Simulation summary

When Cu2ZrS3 [C2/m] is calculated with SevenNet-l3i5 (machine-learned potential) (remark: without LO-TO splitting), the top zone-centre optical mode is 349 cm-1.
When TaNb4Ga3 [I4/mcm] is calculated with PET-OMAD-S (machine-learned potential) (remark: without LO-TO splitting), the top zone-centre optical mode is 284 cm-1.
We ran MACE-MPA-0 (machine-learned potential) on Pd2Ni [I4/mmm] (remark: without LO-TO splitting) and found that its top zone-centre optical mode is 219 cm-1.
We ran SevenNet-0 (machine-learned potential) on CsCrTe2 [R-3m] (remark: without LO-TO splitting) and found that its top zone-centre optical mode is 190 cm-1.
We ran PBEsol on Fr2Ni3S4 [Fmmm] (remark: without LO-TO splitting) and found that its top zone-centre optical mode is 377 cm-1.
When Hf3Rh2CuGaAl2 [Amm2] is calculated with PET-OMAD-S (machine-learned potential) (remark: without LO-TO splitting), the top zone-centre optical mode is 302 cm-1.
We ran MACE-MPA-0 (machine-learned potential) on Fe2Pd8Al [C2/m] (remark: without LO-TO splitting) and found that its top zone-centre optical mode is 224 cm-1.
When TiWO3 [C2/m] is calculated with PBEsol (remark: without LO-TO splitting), the top zone-centre optical mode is 659 cm-1.
When K2CdSiTe4 [I-42m] is calculated with PET-OMAD-S (machine-learned potential) (remark: without LO-TO splitting), the top zone-centre optical mode is 334 cm-1.
When MnFe4PtNi4 [P4mm] is calculated with PBEsol (remark: without LO-TO splitting), the top zone-centre optical mode is 294 cm-1.
When Ta3VW4 [P4/mmm] is calculated with PET-OMAD-S (machine-learned potential) (remark: without LO-TO splitting), the top zone-centre optical mode is 288 cm-1.
When BaLa2Zn3 [P4/mmm] is calculated with PET-OMAD-S (machine-learned potential) (remark: doubtful: it relaxed to a cell whose proportions differ from the given one's by over 8%; without LO-TO splitting), the top zone-centre optical mode is 124 cm-1.
When PdZrSb2 [P4/nmm] is calculated with PBEsol (remark: without LO-TO splitting), the top zone-centre optical mode is 186 cm-1.
We ran PBEsol on Cs4PtO4 [C2/m] (remark: without LO-TO splitting) and found that its top zone-centre optical mode is 636 cm-1.
When Ti6C5O [C2/m] is calculated with MACE-MPA-0 (machine-learned potential) (remark: without LO-TO splitting), the top zone-centre optical mode is 706 cm-1.
When PtAuAg2 [P-6m2] is calculated with MACE-MPA-0 (machine-learned potential) (remark: without LO-TO splitting), the top zone-centre optical mode is 156 cm-1.